DFT results

At the r2SCAN with HSE06 band edges level, a Cl-on-O substitution in brannerite-type MgV₂O₆ (Wyckoff 4i, at 0.35 0 0.89 in direct coordinates) shows a donor level (+1/0) above E_v of 2.65 eV and a donor level (+1/0) below E_c of 1.50 eV.
According to hybrid DFT (HSE06), the Sn–Mg complex (Sn_Ga–Mg_Ga) in β-Ga₂O₃ [C2/m, no. 12] has a donor level (+1/0) above E_v of 0.49 eV and a donor level (+1/0) below E_c of 3.69 eV.
According to r2SCAN with HSE06 band edges, a Mn-on-Ca substitution in BaCaO₂ [Pnma, no. 62] has a triple donor level (+3/+2) above E_v of 0.66 eV, a triple donor level (+3/+2) below E_c of 3.61 eV, a double donor level (+2/+1) above E_v of 1.33 eV, a double donor level (+2/+1) below E_c of 2.93 eV, a donor level (+1/0) above E_v of 2.31 eV and a donor level (+1/0) below E_c of 1.96 eV.
According to hybrid DFT (HSE06), a F-on-O substitution in BaHfSi₃O₉ [P-6c2, no. 188] (at fractional coordinates (0.09, 0.41, 0.12), position 12l) has a transition level (+1/-1) above E_v of 5.24 eV and a transition level (+1/-1) below E_c of 1.23 eV.
According to r2SCAN with HSE06 band edges, a N-on-S substitution in PtS [P4₂/m, no. 84] has an acceptor level (0/-1) above E_v of 0.06 eV and an acceptor level (0/-1) below E_c of 1.20 eV.
According to hybrid DFT (HSE06), a Nb-on-Hf substitution in Hf₇TiO₁₆ [P1, no. 1] (Wyckoff position 1a (0.48, 0.48, 0.5)) has a donor level (+1/0) above E_v of 3.89 eV and a donor level (+1/0) below E_c of 0.85 eV.
At the hybrid DFT (HSE06) level, a Sb-on-Sn substitution in Al₂Sn(BO₃)₂F₂ [I4₁/amd, no. 141] (remark: further charges may be stable) shows a donor level (+1/0) above E_v of 3.46 eV, a donor level (+1/0) below E_c of 1.87 eV, an acceptor level (0/-1) above E_v of 3.85 eV, an acceptor level (0/-1) below E_c of 1.48 eV, a double acceptor level (-1/-2) above E_v of 4.33 eV and a double acceptor level (-1/-2) below E_c of 1.00 eV.
According to r2SCAN with HSE06 band edges, a N-on-O substitution in Bi₁₂GeO₂₀ [I23, no. 197] (8c (0.3, 0.3, 0.3)) (remark: further charges may be stable) has a transition level (+3/-1) above E_v of 1.25 eV and a transition level (+3/-1) below E_c of 2.37 eV.
According to r2SCAN+rVV10 with HSE06 band edges, a Pb vacancy defect in clausthalite (PbSe) has an acceptor level (0/-1) above E_v of 0.00 eV, an acceptor level (0/-1) below E_c of 0.72 eV, a double acceptor level (-1/-2) above E_v of 0.00 eV and a double acceptor level (-1/-2) below E_c of 0.72 eV.
According to r2SCAN with HSE06 band edges, a F vacancy defect in RbHfF₅ [Cmce, no. 64] (Wyckoff site 16g, x = 0.14, y = 0.21, z = 0.29) has a donor level (+1/0) above E_v of 6.88 eV and a donor level (+1/0) below E_c of 2.24 eV.
According to hybrid DFT (HSE06), the Si–Cl complex (Si_C–Cl_C) in 4H-SiC [P6₃mc, no. 186] has an acceptor level (0/-1) above E_v of 2.80 eV and an acceptor level (0/-1) below E_c of 0.34 eV.
According to r2SCAN with HSE06 band edges, interstitial O in LaSb3O9 [Cmcm] has a double donor level (+2/+1) above E_v of 0.71 eV, a double donor level (+2/+1) below E_c of 2.80 eV, a donor level (+1/0) above E_v of 1.74 eV, a donor level (+1/0) below E_c of 1.77 eV, a transition level (0/-2) above E_v of 2.48 eV and a transition level (0/-2) below E_c of 1.03 eV.
At the r2SCAN with HSE06 band edges level, Se vacancy in Ge4Se3S [Pmn21] (site 4b at 0.25 0.27 0.95) (remark: further charges may be stable; By its imaginary polar vibration the perfect crystal would distort at 0 K, and these numbers are for the undistorted form) shows a transition level (+2/0) above E_v of 0.33 eV and a transition level (+2/0) below E_c of 0.84 eV.
At the hybrid DFT (HSE06) level, Zr vacancy in Zr2ON2 [P1] (site 1a at 0.79 0.32 0.04) (remark: further charges may be stable) shows a transition level (+4/+2) above E_v of 1.02 eV, a transition level (+4/+2) below E_c of 1.63 eV, a transition level (+2/-4) above E_v of 1.33 eV and a transition level (+2/-4) below E_c of 1.32 eV.
According to hybrid DFT (HSE06), H at an interstitial site in olivine-type MgAl₂S₄ has a transition level (+1/-1) above E_v of 2.34 eV and a transition level (+1/-1) below E_c of 1.72 eV.
At the r2SCAN with HSE06 band edges level, Mg on In's site in Cu3In2GaSe6 [C2] (site 2a at 0 0.5 0) shows an acceptor level (0/-1) above E_v of 0.04 eV and an acceptor level (0/-1) below E_c of 0.91 eV.
According to hybrid DFT (HSE06), an As vacancy defect in InAl₃As₄ [P-43m, no. 215] (remark: further charges may be stable) has a triple acceptor level (-2/-3) above E_v of 1.92 eV and a triple acceptor level (-2/-3) below E_c of 0.26 eV.
According to r2SCAN with HSE06 band edges, an As-on-Si substitution in moganite (SiO₂) (Wyckoff site 8f, x = 0.17, y = 0.25, z = 0.15) has a donor level (+1/0) above E_v of 4.23 eV, a donor level (+1/0) below E_c of 3.54 eV, an acceptor level (0/-1) above E_v of 4.53 eV and an acceptor level (0/-1) below E_c of 3.24 eV.
At the r2SCAN with HSE06 band edges level, Si on Ga's site in ZnGa2GeN4 [I-42m] shows a donor level (+1/0) above E_v of 2.96 eV and a donor level (+1/0) below E_c of 0.03 eV.
According to hybrid DFT (HSE06), an As vacancy defect in Mg₂Si₂AsP₃ [C2, no. 5] has an acceptor level (0/-1) above E_v of 1.26 eV and an acceptor level (0/-1) below E_c of 0.68 eV.
At the r2SCAN+rVV10 with HSE06 band edges level, a Te vacancy defect in Ge₂TeSe [Pm, no. 6] (remark: further charges may be stable) shows a transition level (+2/0) above E_v of 0.10 eV and a transition level (+2/0) below E_c of 0.10 eV.
According to r2SCAN with HSE06 band edges, H at an interstitial site in BaSO₄ [Pnma, no. 62] has a transition level (+1/-1) above E_v of 4.21 eV and a transition level (+1/-1) below E_c of 3.91 eV.
At the hybrid DFT (HSE06) level, Sn vacancy in Ba2Sn [Pnma] (remark: further charges may be stable) shows a double donor level (+2/+1) above E_v of 0.34 eV, a double donor level (+2/+1) below E_c of 0.02 eV, a donor level (+1/0) above E_v of 0.36 eV and a donor level (+1/0) below E_c of 0.00 eV.
At the r2SCAN with HSE06 band edges level, a Cl-on-O substitution in LiNbO₂ [R3m, no. 160] (Wyckoff position 3a (0, 0, 0.42)) (remark: further charges may be stable) shows a donor level (+1/0) above E_v of 1.52 eV and a donor level (+1/0) below E_c of 0.93 eV.
Experiment gives ZnTe (F-43m) a defect level above the valence band of 60.6 meV (for Li, acceptor, Zn site) and a defect level above the valence band of 58 meV (for Li, acceptor, cation site). At the r2SCAN+rVV10 with HSE06 band edges level, a Li-on-Zn substitution in ZnTe shows an acceptor level (0/-1) above E_v of 0.07 eV and an acceptor level (0/-1) below E_c of 2.24 eV.
According to PBE0, the La–La complex (La_Zr–La_Hf) in HfZrO₄ [Pc, no. 7] (modeled as an ordered alloy) has a transition level (0/-2) above E_v of 1.54 eV.
At the hybrid DFT (HSE06) level, a Na-on-Ca substitution in beta-Ca₃N₂ shows an acceptor level (0/-1) above E_v of 0.46 eV and an acceptor level (0/-1) below E_c of 1.25 eV.
At the hybrid DFT (HSE06) level, F on S's site in Cu2CdSiTe2S2 [Fmm2] shows a donor level (+1/0) above E_v of 1.15 eV and a donor level (+1/0) below E_c of 0.02 eV.
According to r2SCAN+rVV10 with HSE06 band edges, a F-on-Te substitution in Mg₂Cd₂Te₃Se [C2, no. 5] (Wyckoff position 2a (0, 0.26, 0)) has a transition level (+1/-1) above E_v of 1.56 eV and a transition level (+1/-1) below E_c of 0.76 eV.
According to r2SCAN+rVV10 with HSE06 band edges, an Al-on-Si substitution in chalcopyrite CdSiSb₂ has an acceptor level (0/-1) above E_v of 0.01 eV and an acceptor level (0/-1) below E_c of 0.93 eV.
According to r2SCAN+rVV10 with HSE06 band edges, a Cl-on-S substitution in stibnite Sb₂S₃ (4c (0.38, 0.25, 0.56)) has a transition level (+1/-1) above E_v of 1.41 eV and a transition level (+1/-1) below E_c of 0.42 eV.
According to hybrid DFT (HSE06), Nb on Zr's site next to interstitial F in monoclinic ZrO2 [P21/c] (remark: Nb_Zr–F_i(+2) can rearrange into a lower defect; Nb_Zr–F_i(+2) is lower with its parts further apart; Nb_Zr–F_i can rearrange into a lower defect; the host may rearrange around Nb_Zr–F_i(+2)) has a double donor level (+2/+1) above E_v of 0.38 eV and a double donor level (+2/+1) below E_c of 4.83 eV.